Simulation summary

When Y4OSe3 (space group I4/mmm) is calculated with r2SCAN meta-GGA, the bulk modulus is 85 GPa.

When the (310) surface of ZnCr2O4 (space group Fd-3m) is calculated with r2SCAN+rVV10 (remark: about 1.5 eV less on a face of like energy), the semilocal electron affinity is 2.83 eV and the semilocal ionisation energy is 5.46 eV.

When melilite-type Ca2BeSi2O7 is calculated with r2SCAN+rVV10, the density is 3.15 g/cm³, the energy above competing phases is -18 meV/atom and the cohesive energy is 6.43 eV/atom. Measurements on it find a density of 3.113 g/cm³ (gugiaite).

When wurtzite ZnSe (space group P6_3mc) is calculated with r2SCANh, the calculated least direct gap is 2.52 eV, the density is 5.27 g/cm³ and the energy above competing phases is -549 meV/atom. In experiments on it, the band gap is 2.8 eV (wurtzite) and the density is 5.26 g/cm³ (wurtzite, 300 K).

When Nd3AlSe6 (space group Cmc2_1) is calculated with r2SCAN+rVV10, the bulk modulus is 57 GPa.

We ran r2SCAN+rVV10, without spin-orbit coupling, averaged at 300 K, over all directions on SrV2O5 (space group Pmmn) and found that its mean hole mass is 8.00 mₑ.

When ordered Sc0.5Al0.5N (space group Pmc2_1) is calculated with r2SCAN+rVV10, the bulk modulus is 153 GPa.

When the Ca6N2Te3(11-20) surface (space group R-3c) is calculated with r2SCAN+rVV10, the ionization energy is 4.40 eV.